Calculated properties

1. B_Si substitutional defect at the (111) twin boundary of MnP-type NiSi, 0.88 solutes per nm² of boundary: RPBE (remark: not checked against measurements) segregation energy relative to the equivalent site in bulk NiSi (negative if bound), most stable site -0.50 eV
2. amorphous In-Ga-Zn oxide (In:Ga:Zn = 2:1:3), Zn atom (neighbours O at 1.90, 1.98, 1.99 and 2.04 Å; nearest metal Zn at 2.82 Å; 2.39 Å from the defect) at an O vacancy (charge +2; the missing O was bonded to 2 In and 1 Zn; nearest metals Zn at 2.4 Å, Zn at 2.6 Å, In at 2.7 Å, In at 3.0 Å and In at 3.1 Å): HSE06 on r²SCAN geometries (remark: such values missed their lab check; a learned potential made the glass) nuclear quadrupole coupling constant C_Q of ⁶⁷Zn -22.3 MHz, quadrupole asymmetry parameter η 0.15
3. Zn segregated at the Σ9 (114)[1-10] symmetric tilt grain boundary in fcc Cu, solute on the Cu site 0.6 Å away from the interface plane, boundary area of 1.08 nm² per solute atom: r2SCAN (remark: this method missed its lab check) E$_{seg}$ relative to a substitutional site in bulk Cu (negative if bound) 0.00 eV
4. (-111)-oriented monoclinic ZrO$_{2}$ after surface hydroxylation (4.5 × 10¹⁴ OH/cm² in bridging sites), surface Zr atom (bonded to 6 O, and to O of the adsorbate; 1.3 Å below the adsorbate-free surface's top heavy atom) beside intact adsorbed H2O2, at a coverage of 0.75/nm²: HSE06 ΔSCF on r²SCAN+rVV10 geometries (remark: its lab check passed, but had no case like this; at best metastable, as a reacted form is lower; a bond of the surface opens; less sure for a transition metal in a compound) Zr 3d5/2 binding energy shift relative to the substrate peak 0.36 eV
5. orthorhombic IrSi (Pnma), Hf diffusion via vacancies, at an Ir lattice site with a paired Ir vacancy, cell axes ordered b < a < c: RPBE on r²SCAN geometries (remark: the same calculation in r2SCAN missed its lab check) extrinsic diffusion activation energy (fixed vacancy concentration) 2.21 eV
6. amorphous ternary oxide containing indium and gallium in a mole ratio of 1 to 5, O atom (neighbours Ga at 1.87 Å (which has 5 O), Ga at 1.97 Å (4 O), In at 2.03 Å (6 O); 3.56 Å from the defect) at an O vacancy (charge 0; the missing O was bonded to 4 Ga; nearest metals Ga at 1.9 Å, Ga at 1.9 Å, Ga at 2.4 Å, Ga at 2.8 Å and Ga at 3.1 Å), broadening = 1 eV, energy calibrated to expt. ZnO peak: r²SCAN with a full core hole (remark: such values missed their lab check; a learned potential made the glass; includes a lasting rearrangement of the glass) O K-edge XANES onset energy at σ = 0.25 Mb 531.67 eV, center of gravity of the O K-edge absorption from 528 to 548 eV 538.94 eV, O K-edge XANES peak energy (peak 1 of 3) 533.5 eV, E$_{peak}$ (O K-edge XAS, 2nd of 3 peaks) 535.5 eV, energy position of peak 3 of 3 in the O K-edge absorption spectrum 541.1 eV
7. cubic Ag (Fm-3m), Ti diffusion via vacancies, replacing silver, with a silver-site vacancy as its partner: optB86b-vdW on r²SCAN geometries (remark: the same calculation in r2SCAN missed its lab check on differences between solutes) E$_{a}$ for diffusion, equilibrium c$_{v}$ 1.83 eV, extrinsic diffusion activation energy (fixed vacancy concentration) 0.89 eV
8. In-substituted GaN in the layered hexagonal phase, kept flat, with In at 8.33% cation-site occupancy, Ga$_{44}$In$_{4}$N$_{48}$ SQS supercell, one configuration, coherent with wurtzite (0001) at +3% biaxial strain: r2SCAN (remark: not checked against measurements) relative energy with respect to the wurtzite film 427.8 meV per formula unit
9. pre-reaction complex of the gas-phase oxidative addition NiCl$_{2}$ + HI → NiHCl$_{2}$I, triplet state: r²SCAN-D4//ωB97X-D3(BJ) (remark: not checked against measurements) ΔH(298 K) relative to separated reactants -44.2 kJ/mol
10. the reaction SiClF2* → SiClF* + F* on Si/Ti-terminated Ti5Si3(0001): r²SCAN+rVV10//rev-vdW-DF2 (remark: the same calculation in rev-vdW-DF2 missed its lab check; run without spin, with rev-vdW-DF2's change with spin added; the program warned about an electronic state; no saddle was found on the path) maximum energy along the proposed reaction path, relative to the adsorbed reactant 0.63 eV
11. amorphous In-Ga-Zn oxide (In:Ga:Zn = 4:1:1), O atom (bonded to 2 In and 1 Ga; 3.11 Å from the defect) at an O vacancy (charge +2; the missing O was bonded to 2 In and 1 Ga; nearest metals Ga at 2.2 Å, In at 2.3 Å, In at 2.4 Å, Zn at 3.0 Å and In at 3.0 Å): r2SCAN (remark: not checked against measurements; a learned potential made the glass; includes a lasting rearrangement of the glass; without the cell's charged background, about 0.2 eV higher per unit of positive charge; with the core hole its sign may differ) O 1s binding energy shift in the initial-state approximation, relative to the O mean in the pristine film -0.14 eV, defect-induced initial-state shift in the O 1s binding energy of the same atom -0.23 eV
12. gaseous BMe2(iPr), name: isopropyldimethylborane: G0W0@ωB97X-D3(BJ)//ωB97X-D3(BJ) (remark: not checked against measurements) electron binding energy of occupied level 12, numbered downward from the highest with degenerate levels taken together 22.1 eV, electron binding energy of occupied level 13, numbered downward from the highest with degenerate levels taken together 22.8 eV, electron binding energy of occupied level 14, numbered downward from the highest with degenerate levels taken together 24.7 eV